Simulation summary

ωB97M-V//ωB97X-D3(BJ) predicts that the reactant-side complex (gas-phase oxidative addition, CuCl + HCl → CuHCl₂) (singlet state) (remark: not checked against measurements) has an enthalpy at 298 K relative to the separated reactants of -76.1 kJ/mol.
ωB97M-V//ωB97X-D3(BJ) predicts that the exit-channel complex of the gas-phase MoO₂I₂ + AlH(CH₃)₂ → MoH(O)₂I + Al(CH₃)₂I ligand exchange (singlet state) (remark: not checked against measurements) has an enthalpy at 298 K relative to the separated reactants of -169.9 kJ/mol.
PW6B95-D3(BJ)//ωB97X-D3(BJ) predicts that the exit-channel complex of the gas-phase InF₃ + SiH₃ → InF₂ + SiH₃F abstraction (2S+1 = 2) (remark: not checked against measurements) has an enthalpy at 298 K relative to the separated reactants of -244.0 kJ/mol.
PW6B95-D3(BJ)//ωB97X-D3(BJ) (ωB97X-V for some structures) predicts that the reactant complex of the gas-phase oxidative addition MoCp(CO)(NO) + HI → MoHCpI(CO)(NO) (singlet state) (remark: not checked against measurements) has an enthalpy at 298 K relative to the separated reactants of -96.9 kJ/mol.
ωB97M-V//ωB97X-D3(BJ) gives the gas-phase IrH(CO)₄···AlCl₃ adduct formed prior to ligand exchange to IrCl(CO)₄ and AlHCl₂ (singlet state) (remark: not checked against measurements) an enthalpy at 298 K relative to the separated reactants of -77.6 kJ/mol.
PW6B95-D3(BJ)//ωB97X-D3(BJ) predicts that the product complex of the gas-phase oxygen transfer CrO2Cl2 + CO → CrOCl2 + CO2 (singlet state) (remark: not checked against measurements; spin-contaminated) has an enthalpy at 298 K relative to the separated reactants of -199.3 kJ/mol.
PW6B95-D3(BJ)//ωB97X-D3(BJ) predicts that the reactant complex of the gas-phase protolysis Ni(acac)2 + N2H4 → Ni(NH2NH)(acac) + Hacac (triplet; Hacac: acetylacetone (enol), acac: acetylacetonate) (remark: not checked against measurements; a ground state's spin is unsure) has an enthalpy at 298 K relative to the separated reactants of -78.6 kJ/mol.
ωB97M-V//ωB97X-D3(BJ) gives the product complex of the gas-phase ligand exchange Cu(iPr-amd) + SiH2Cl2 → CuCl + SiH2ClN(C(CH3)(NCH(CH3)2))(CH(CH3)2) (singlet; iPr-amd: N,N'-diisopropylacetamidinate) (remark: not checked against measurements) an enthalpy at 298 K relative to the separated reactants of -207.5 kJ/mol.
PW6B95-D3(BJ)//ωB97X-D3(BJ) gives the reactant complex of the gas-phase reaction Hf(CH3)2Cp2 + Si(OH)(OSiH3)3 → Hf(OSi(OSiH3)3)(CH3)2Cp + CpH (singlet; second reactant: a molecular model of a lone silanol; surface modeled: silica) (remark: not checked against measurements) an enthalpy at 298 K relative to the separated reactants of -34.1 kJ/mol.
PBE0-D3(BJ)//ωB97X-D3(BJ) predicts that an intermediate of the gas-phase protolysis Pt(MeCp)(CH3)3 + HCl → Pt(MeCp)(CH3)2Cl + CH4 (singlet, whose only reacting bonds are the old Pt-C and the new H-C) (remark: not checked against measurements) has an enthalpy at 298 K relative to the separated reactants of 105.2 kJ/mol.
r2SCAN-D4//ωB97X-D3(BJ) gives the reactant complex of the gas-phase reaction Hf(CH3O)3Cp + Si(OH)2(OSiH3)2 → Hf(OSi(OH)(OSiH3)2)(CH3O)3 + CpH (singlet; second reactant: a molecular model of a geminal silanol; surface modeled: silica) (remark: not checked against measurements) an enthalpy at 298 K relative to the separated reactants of -63.3 kJ/mol.
ωB97M-V//ωB97X-D3(BJ) predicts that the gas-phase Al(CH₃)₂Cl···BH₃ adduct formed prior to ligand exchange to AlH(CH₃)Cl and BH₂CH₃ (singlet state) (remark: not checked against measurements) has an enthalpy at 298 K relative to the separated reactants of -80.0 kJ/mol.
r2SCAN-D4//ωB97X-D3(BJ) gives the reactant complex of the gas-phase ligand exchange TaCl5 + SiH3N(CH3)2 → Ta(N(CH3)2)Cl4 + SiH3Cl (singlet) (remark: not checked against measurements) an enthalpy at 298 K relative to the separated reactants of -72.7 kJ/mol.
PW6B95-D3(BJ)//ωB97X-D3(BJ) gives the exit-channel complex of the gas-phase MoOCl₃ + AlH₃ → MoH(O)Cl₂ + AlH₂Cl ligand exchange (2S+1 = 2) (remark: not checked against measurements) an enthalpy at 298 K relative to the separated reactants of -203.0 kJ/mol.
ωB97M-V//ωB97X-D3(BJ) gives the gas-phase RhCl₃···BH₃ adduct formed prior to ligand exchange to RhHCl₂ and BH₂Cl (singlet state) (remark: not checked against measurements; a ground state's spin is unsure) an enthalpy at 298 K relative to the separated reactants of -71.4 kJ/mol.
PBE0-D3(BJ)//ωB97X-D3(BJ) gives the gas-phase PtF₆···BH₃ adduct formed prior to ligand exchange to PtHF₅ and BH₂F (triplet state) (remark: not checked against measurements; strong spin-orbit coupling is left out) an enthalpy at 298 K relative to the separated reactants of -214.1 kJ/mol.